At the HSE06 level, TiTa3O6 in R-3 shows a calculated band gap of 1.3 eV.